Computed values

Crystal & Symmetry & Case & Functional & Remark & Static permittivity & experimental value \\
\hline
ScAlO$_3$ (scandium orthoaluminate) & P2$_1$/m, monoclinic & -3% biaxial strain parallel to (100) & r2SCAN & - & 9.3 & - \\
Mg$_2$Cd$_2$Zn$_2$Se$_5$S & C2, monoclinic & - & r2SCAN & - & 8.6 & - \\
InAl$_3$Ga$_2$N$_6$ & Cm, monoclinic & -3% biaxial strain parallel to (001) & r2SCAN & - & 8.9 & - \\
KBrF$_2$ & P6$_3$/mmc, hexagonal & - & r2SCAN+D3(BJ) & - & 5.1 & - \\
ZnGa$_2$S$_2$Te$_2$ & C2, monoclinic & - & r2SCAN+D3(BJ)-ATM & - & 10.4 & - \\
KAg$_3$HfSe$_4$ & P$\bar{4}$3m, cubic & - & GAM & - & 6.5 & - \\
tetragonal yttrium orthoniobate & - & under uniaxial strain of +0.75% in the [001] direction & r2SCAN & - & 18.4 & - \\
wurtzite gallium mononitride & - & +1% biaxial strain parallel to (10$\bar{1}$0) & PBEsol & - & 10.7 & unstrained GaN (hexagonal, P63mc): static permittivity 9 (298 K) \\
CaCdOSe & P63mc & - & SG4 & doubtful & 12.7 & - \\
HfSnO$_4$ & C2/c, monoclinic & +0.75% biaxial strain parallel to (100) & PBEsol & - & 22.9 & - \\
antifluorite magnesium methanide & - & +0.75% biaxial strain parallel to (110) & r2SCAN+D4 & - & 15.3 & - \\
Cs$_2$TiF$_6$ (cesium hexafluorotitanate(IV)) & P$\bar{3}$m1, trigonal & - & r2SCAN & - & 7.1 & - \\
ordered Na$_{0.25}$Li$_{0.75}$Cl & Imm2, orthorhombic & - & r2SCAN & - & 20.8 & - \\
CsMgAuSeS & C2/m, monoclinic & - & r2SCAN & - & 8.9 & - \\
ordered Mg$_{0.5}$Cd$_{0.25}$Zn$_{0.25}$Te$_{0.5}$Se$_{0.5}$ & Pmm2, orthorhombic & - & r2SCAN & - & 8.8 & - \\
Li$_2$TiN$_2$ & P$\bar{3}$m1, trigonal & under uniaxial strain of +1.2% in the [1$\bar{1}$00] direction & r2SCAN & doubtful: two programs disagree under PBEsol & 255.7 & - \\
PbGa$_2$S$_2$Se$_2$ & Cccm, orthorhombic & - & PBEsol & - & 26.4 & - \\
BaSrPtO$_3$ & C2/m, monoclinic & - & PBEsol & doubtful & 16.2 & - \\
Mg$_2$AlNO$_2$ & Cmc2$_1$, orthorhombic & - & r2SCAN & - & 6.7 & - \\
CsK$_3$Au$_2$BiSb & Pm, monoclinic & - & r2SCAN & doubtful & 12.9 & - \\
Ba$_2$SrH$_3$O$_3$Br$_3$ & R3, rhombohedral & under uniaxial strain of +2% in the [11$\bar{2}$0] direction & r2SCAN & - & 8.9 & - \\
Na2LiPO4 & I-42m & - & r2SCAN & - & 6.0 & - \\
RbHgGaF$_6$ & P312, trigonal & - & PBEsol & - & 6.9 & - \\
Sr3CaO4 & P-43m & - & r2SCAN & - & 6.8 & - \\